Q: What does r2SCAN give for C on Si's site next to F on O's site in α-quartz SiO2 (P3221) (in its lowest form at each charge) (remark: its two charges lie on unlike sites or axes; not checked against measurements)?
A: The (0/1−) level relative to the valence band maximum is 5.56 eV.

Task: estimate the DD-r²SCAN result for a Ga vacancy in CuAu-I ordered In0.5Ga0.5As (P-4m2) (ordered phase of the alloy, minimum-energy defect configuration at each q) (remark: the spin is unsure; not checked against measurements).
Answer: (1−/2−) level relative to the valence band maximum 0.36 eV, ∂(ε(-1/-2) − E_VBM)/∂P -10 meV/GPa and d(E_C − E_T)/dp, -1/-2 level 109 meV/GPa

Q: What does r²SCAN+rVV10 with HSE06 band edges give for a substitutional Fe impurity at the W site in 2H-WSe2 (remark: less sure for a partly filled d or f shell; a charge may not be stable; this method missed its lab check)?
A: The (1−/2−) level relative to the valence band maximum is 1.28 eV, the (1−/2−) level's depth below the conduction band minimum is 0.23 eV, the (2−/3−) level relative to the valence band maximum is 1.50 eV and the (2−/3−) level's depth below the conduction band minimum is 0.01 eV.

Task: estimate the HSE06 + a hydrogenic model with r²SCAN's band mass result for a substitutional La impurity at the Zn site in zincblende ZnSe (remark: less sure for a partly filled d or f shell; the host's gap may be too narrow; this method missed its lab check).
Answer: (1+/0) level relative to the valence band maximum 2.40 eV and (1+/0) level's depth below the conduction band minimum 0.02 eV